First-principles data

NaLi2BiBr6 (R3), neutral Br vacancy (site 2 of 2), 40-atom cell by TASK -> total magnetization of the cell 0.996 Bohr magnetons, highest spin moment of any atom 0.474 Bohr magnetons
MnFe2CoNi2 (P4mm) by MEAM (force field) -> incompressibility 181 GPa
Ag2CdSnS2Se2 (Fmm2, no. 42), Zn_Ag, x_Zn = 25% by r²SCAN -> unit-cell parameter a 8.379 angstrom, b-axis length 8.447 angstrom, unit-cell edge length c 11.78 angstrom, average of the 4 shortest interatomic distances from the doping site 2.428 angstrom, per-atom volume change ΔV/V_0 -0.634 %
Ac2S2Te (P-3m1, no. 164) by GGA-PBEsol -> formation enthalpy -2.06 eV per atom
Ag4Zn (C2/m, no. 12), Cu_Ag, site fraction 1/24 by WC -> electronic DOS in a window of about ±0.4 eV centered on the Fermi energy 0.270 states/eV per atom
ScTi3 (P6_3/mmc, no. 194), Ti_i^×, 24-atom host supercell, Ti-rich regime by PET-MAD-S 1.6 (machine-learned potential) -> defect formation energy 2.12 eV
Mo3Co2NiSi3 (11-20) (P3m1, no. 156), 3.8 Å thin film by r²SCAN -> mean NN distance 2.262 angstrom, slab thickness d between the centres of the outermost atoms 3.752 angstrom, separation of the closest pair of atoms 2.136 angstrom
VTa2NbC4 (R-3m), (11-20) surface, 7.7 Å film by HSE -> work function Φ 3.87 eV
CoPt5 (10-10) (P-62m, no. 189), 4.1 Å thin film by GGA-PBEsol -> net spin moment 0.74 μ_B/atom
Ti5NbAl6 (Immm, no. 71) by GGA-PBEsol -> formation enthalpy -0.40 eV per atom
MgSc4PdCu2 (11-20) (R-3m, no. 166), 11.7 Å thin film by r2SCAN+D3(BJ) -> work function Φ 3.66 eV
MgZrNi2 (010) (Amm2, no. 38), 10.1 Å thin film by TASK -> electronic DOS in a window of about ±0.2 eV centered on the Fermi energy 0.651 states/eV per atom
SrCoRuGe2 (I-4m2, no. 119) by HSE -> electronic DOS in a window of about ±0.2 eV centered on the Fermi energy 0.349 states/eV per atom
Pd4Cu5 (110) (I4/mmm, no. 139), 5.7 Å thin film by HSE -> calculated bandgap energy 0.00 eV
Hf4AlC2Se (P-6m2) by MACE-MPA-0 (machine-learned potential) (remark: without LO-TO splitting) -> highest phonon wavenumber at q = 0 (without LO–TO splitting) 461 1/cm
Ni3AgCu2Sn2 (Pm, no. 6) by GGA-PBEsol -> unit-cell parameter a 4.784 angstrom, b-axis length 4.310 angstrom, unit-cell edge length c 5.333 angstrom, mass density 9.794 g/cm3, mean NN distance 2.590 angstrom, mean separation ⟨d⟩ between copper and its 12 closest neighbors 2.689 angstrom
Au8ZnAl2 (100) (P-1, no. 2), 9.0 Å thin film by GGA-PBEsol (remark: doubtful: the cells may differ in a second way, such as a distortion that only some of them made, so their differences needn't come from the stated change) -> work function Φ 4.83 eV
Sc3Ir2Ga4 (C2/m) by GGA-PBEsol -> incompressibility 126 GPa
Y6As3TeS2 (C2/m, no. 12), V_S^×, 36-atom cell, chemical potentials of the pure elements by r2SCAN+SOC (remark: doubtful: it includes the strain energy of another functional's geometry) -> defect formation energy 4.94 eV
W2Se3Te (Pm, no. 6), freestanding sheet, 2 ML by r2SCAN+rVV10 -> calculated bandgap energy 0.00 eV
Sc4Ga2O, (100) film, about 8 Å thick (on the ordered crystal's own axes), with Al for the outermost Sc by optB88-vdW -> electronic DOS in a window of about ±0.2 eV centered on the Fermi energy 0.692 states/eV per atom
LaH2Cl (R-3m, no. 166), freestanding sheet, 3 ML by HISS -> effective mass of electrons 1.25 m₀
TiCo (100) (Pnma, no. 62), 5.2 Å thin film by optB88-vdW (remark: doubtful: it includes the strain energy of another functional's geometry) -> γ_surf 2.57 J/m²
BaSr2Au3O6 (C2/m, no. 12) by MACE-MPA-0 (machine-learned potential) -> V/N 21.5 Å^3/atom